With ωB97M-V//r2SCAN+rVV10, we obtain for MoOCl4 adsorbed on hydroxylated m-HfO₂(1̄11) (2.3 terminal OH/nm², 2.3 bridging OH/nm²) (1.31 nm² cell) (remark: not checked against measurements; includes a surface proton's move; the adsorbed molecule has a nearly broken bond) an adsorption energy for molecular (undissociated) adsorption, negative if favourable of -2.73 eV.

With optB88-vdW//r2SCAN+rVV10, we obtain for Mo(CO)6 adsorbed on a full inhibitor layer of HCOOH (bound by HCOOH → CHO2* + ½ H2; 5.6 per nm²), less one molecule per cell, on pristine (100) surface of TiN (1.78 nm² cell) (remark: not checked against measurements; its electronic state is in doubt) an adsorption energy for molecular (undissociated) adsorption, negative if favourable of -0.98 eV.